Simulation summary

S in place of one Ru atom 3.0 Å below the Ru(10-10) surface by RPBE on rescaled rev-vdW-DF2 geometries (remark: the same calculation in rev-vdW-DF2 missed its lab check on pure metals) → energy to replace one ruthenium atom with sulfur, using gaseous H2S minus H2 as the source and solid ruthenium as the sink 2.38 eV, E_seg (vs. equivalent site 4.6 Å deep, negative when this site is preferred) -0.02 eV
Br in place of one Ta atom 3.3 Å below the N-terminated ε-TaN(10-11) surface by r²SCAN+rVV10 on rescaled rev-vdW-DF2 geometries (remark: the same calculation in rev-vdW-DF2 missed its lab check on pure metals) → substitution energy of Br for Ta (Br referenced to gas-phase HBr minus ½ H2, Ta to solid Ta) 7.30 eV
Al-terminated Al3Ti(110) slab with Mo substituted at one Al site 5.4 Å below the surface by RPBE on rescaled rev-vdW-DF2 geometries (remark: the same calculation in rev-vdW-DF2 missed its lab check on pure metals) → substitutional formation energy E_form (Mo supplied by solid molybdenum, Al removed to solid aluminum) 1.20 eV
Sn_Nb in NbSi2(10-12) (Si-terminated, site depth 4.1 Å) by RPBE on rescaled rev-vdW-DF2 geometries (remark: the same calculation in rev-vdW-DF2 missed its lab check on pure metals) → substitutional energy of Sn at the Nb site (reference states: crystalline α-Sn and Nb) 4.60 eV
As_Ta in TaSi2(10-12) (Si-terminated, site depth 0.8 Å), As moves off-site on relaxation by BEEF-vdW on rescaled rev-vdW-DF2 geometries (remark: the same calculation in rev-vdW-DF2 missed its lab check on pure metals) → ΔE_sub (As from AsH3(g) − 3/2 H2(g), Ta to Ta(s)) 0.79 eV
Si_Ta substitutional defect in amorphous Ta36Si14N50, averaged over sites by PBEsol on r²SCAN geometries (remark: not checked against measurements; a learned potential made the glass; only 1 site gave a value) → energy of substitution with Si and Ta chemical potentials taken from the bulk elements 0.89 eV
Hf in place of one Si atom 2.5 Å below the Si-terminated tetragonal MoSi2(112) surface by BEEF-vdW on rescaled rev-vdW-DF2 geometries (remark: the same calculation in rev-vdW-DF2 missed its lab check on pure metals) → substitutional formation energy E_form (Hf supplied by solid hafnium, Si removed to solid silicon) 0.94 eV, E_seg (vs. equivalent site 4.4 Å deep, negative when this site is preferred) -0.23 eV
B in place of one Si atom 4.4 Å below the Si-terminated C54-TiSi2(111) surface, axes a < b < c by RPBE on rescaled rev-vdW-DF2 geometries (remark: the same calculation in rev-vdW-DF2 missed its lab check on pure metals; the clean surface is partly reconstructed) → ΔE_sub (B from BH3(g) − 3/2 H2(g), Si to Si(s)) 0.56 eV
Pt on Ti's site in amorphous TiN, mean over sites by PBEsol on r²SCAN geometries (remark: not checked against measurements; a learned potential made the glass) → energy of substitution with Pt and Ti chemical potentials taken from the bulk elements 3.50 eV
Na on Ti's site in amorphous TiN, mean over sites by RPBE on r²SCAN geometries (remark: not checked against measurements; a learned potential made the glass) → energy of substitution with Na and Ti chemical potentials taken from the bulk elements 2.31 eV
Al-terminated RuAl(100) slab with Ti substituted at one Al site 2.8 Å below the surface by RPBE on rescaled rev-vdW-DF2 geometries (remark: the same calculation in rev-vdW-DF2 missed its lab check on pure metals) → substitutional formation energy E_form (Ti supplied by solid titanium, Al removed to solid aluminum) -0.50 eV, E_seg (vs. equivalent site 5.8 Å deep, negative when this site is preferred) 0.08 eV
Cl in place of one N atom 4.3 Å below the TiN(100) surface by BEEF-vdW on rescaled rev-vdW-DF2 geometries (remark: the same calculation in rev-vdW-DF2 missed its lab check on pure metals) → substitution energy (Cl taken from gaseous HCl minus ½ H2, N returned to gaseous NH3 minus 3/2 H2) 4.36 eV